[transition-state theory on r2SCAN+rVV10] amorphous HfO₂ with 6.7 OH/nm², reaction O-H* + HfCpCl3 → O-HfCl3* + CpH (HfCpCl3 = trichloro(cyclopentadienyl)hafnium) at a full inhibitor layer of aniline (bound by aniline + OH* → C6H6N* + H2O; 4.2 per nm²), A = 1.19 nm², P = 10 Pa (remark: not checked against measurements; a surface atom is drawn up, over an unknown barrier; from a constrained structure, not a true saddle; one patch of a glass that a learned potential made; the inhibitors move aside, over an unknown barrier; with estimated vibrations): log10 of the prefactor of the reaction from the adsorbed state in s⁻¹ at 250 °C = 12.0, log10 of the surface reaction rate constant relative to the adsorbed state, k in s⁻¹, T = 250 °C = -22.7
[transition-state theory on r2SCAN+rVV10] TiN (100), bare, reaction [C2H5O]* + Ru(chd)(CO)3 → [C2H5O]Ru(chd)(CO)2* + CO (Ru(chd)(CO)3 = tricarbonyl(1,3-cyclohexadiene)ruthenium) at a full inhibitor layer of ethanol (bound by EtOH → C2H5O* + ½ H2; 6.7 per nm²), less one molecule per cell,, A = 1.78 nm², P = 10 Pa (remark: not checked against measurements; from a constrained structure, not a true saddle; with estimated vibrations): log10 of the prefactor of the reaction from the adsorbed state in s⁻¹ at 250 °C = 11.3, log10 of the surface reaction rate constant relative to the adsorbed state, k in s⁻¹, T = 250 °C = -23.0
[transition-state theory on r2SCAN+rVV10] a-MoO₃ with 4.1 OH/nm² (Mo native oxide model), reaction O-[C5H5N]* + MoO2Cl2 → O-MoOCl2(O[C5H5N])* at a full inhibitor layer of pyridine (bound by pyridine → C5H4N* + H*; 2.0 per nm²), less one molecule per cell,, A = 1.46 nm², P = 10 Pa (remark: not checked against measurements; a lower path may exist; a structure isn't fully relaxed; from a constrained structure, not a true saddle; its electronic state is in doubt; one patch of a glass that a learned potential made; with estimated vibrations): log10 of the prefactor of the reaction from the adsorbed state in s⁻¹ at 400 °C = 12.7, log10 of the surface reaction rate constant relative to the adsorbed state, k in s⁻¹, T = 400 °C = -4.2
[transition-state theory on r2SCAN+rVV10] bare Ru(101̄0) slab, reaction Hf(NMe2)4 → C8H23HfN4* + H* (by C-H scission; Hf(NMe2)4 = tetrakis(dimethylamido)hafnium) at a full inhibitor layer of aniline (bound by aniline → C6H6N* + ½ H2; 3.3 per nm²), A = 0.92 nm², P = 10 Pa (remark: not checked against measurements; an unconfirmed saddle; crowded by its periodic images; r2SCAN+rVV10's magnetism here may be an artefact; the inhibitors move aside, over an unknown barrier; with estimated vibrations): log10 of the prefactor of the reaction from the adsorbed state in s⁻¹ at 250 °C = 8.4, log10 of the surface reaction rate constant relative to the adsorbed state, k in s⁻¹, T = 250 °C = -7.9
[transition-state theory on r2SCAN+rVV10] bare W(110), reaction Hf(NMe2)4 → Hf(NMe2)3* + NMe2* (Hf(NMe2)4 = tetrakis(dimethylamido)hafnium) at a full inhibitor layer of phenylphosphonic acid (bound by PhPO3H2 → PC6H6O3* + ½ H2; 2.0 per nm²), 1.48 nm² cell, gas at 10 Pa (remark: not checked against measurements; from a constrained structure, not a true saddle; with estimated vibrations): log10 of the prefactor of the reaction from the adsorbed state in s⁻¹ at 250 °C = 8.2, log10 of the surface reaction rate constant relative to the adsorbed state, k in s⁻¹, T = 250 °C = -12.0
[transition-state theory on r2SCAN+rVV10] hydroxylated monoclinic ZrO2(-111), with 4.5 bridging OH per nm², reaction Zr(NMe2)4 → Zr(NMe2)3* + NMe2* (Zr(NMe2)4 = tetrakis(dimethylamido)zirconium) at a full inhibitor layer of acetylacetone (enol) (bound by Hacac + OH* → C5H7O2* + H2O; 3.0 per nm²), 1.33 nm² cell, gas at 10 Pa (remark: not checked against measurements; from a constrained structure, not a true saddle; with estimated vibrations): log10 of the prefactor of the reaction from the adsorbed state in s⁻¹ at 250 °C = 6.8, log10 of the surface reaction rate constant relative to the adsorbed state, k in s⁻¹, T = 250 °C = -28.3
[transition-state theory on r2SCAN+rVV10] bare Mo(110) slab, reaction [C5H14NSi]* + Si(OH)(OtBu)3 → OH* + [C5H14NSi]Si(OtBu)3* (Si(OH)(OtBu)3 = tris(tert-butoxy)(hydroxy)silane) at a full inhibitor layer of (dimethylamino)trimethylsilane (bound by SiMe3(NMe2) → SiC5H14N* + ½ H2; 2.0 per nm²), A = 1.54 nm², P = 10 Pa (remark: not checked against measurements; from a constrained structure, not a true saddle; with estimated vibrations): log10 of the prefactor of the reaction from the adsorbed state in s⁻¹ at 250 °C = 12.2, log10 of the surface reaction rate constant relative to the adsorbed state, k in s⁻¹, T = 250 °C = -23.2
[transition-state theory on r2SCAN+rVV10] F-terminated amorphous SiO₂ (4.1 F nm⁻²), reaction F* + Hf(MeCp)2Me(OMe) → Me* + Hf(MeCp)2F(OMe) (Hf(MeCp)2Me(OMe) = methoxo(methyl)bis(methylcyclopentadienyl)hafnium), A = 1.45 nm², P = 10 Pa (remark: this method missed its lab check on sticking probabilities; a lower path may exist; one patch of a glass that a learned potential made; the adsorbed molecule has a nearly broken bond; the slab has a lower form; with estimated vibrations): log10 of the prefactor of the reaction from the adsorbed state in s⁻¹ at 250 °C = 13.1, log10 of the surface reaction rate constant relative to the adsorbed state, k in s⁻¹, T = 250 °C = 0.6